{"formula": "an O vacancy with added 2 H near the interface of SiO2 on the polar faces of 4H-SiC (model 3)", "case": "0.8 Å into the amorphous SiO2 from interface 1, the Si face, (0001), of 4H-SiC against SiO2", "xc": "TASK", "remark": "one site in one model; a metastable level in HSE06; the same calculation in HSE06 missed its lab check", "thermodynamic charge-state transition energy (+2/+1) measured from the valence band top of 4H-SiC [eV]": 1.08}
{"formula": "V_Si near the interface of Al2O3 on the 4H polytype of SiC, (0001) face", "case": "d = 0.8 Å into 4H-SiC at interface 1 (Si face (0001) facing Al2O3), bonds to 3 C + 1 O", "xc": "HSE06", "remark": "one site in one model; a metastable level; the defect moves or rebonds away from this site; includes a wider rearrangement of the stack; not converged with the cell's size; this method missed its lab check", "thermodynamic charge-state transition energy (-2/-3) measured from the valence band top of 4H-SiC [eV]": 0.75, "-2/-3 transition level below the CBM of 4H-SiC [eV]": 2.39, "-2/-3 trap level above the valence band edge of amorphous Al2O3 [eV]": 2.35, "(-2/-3) charge transition level below the CBM of amorphous Al2O3 [eV]": 3.09}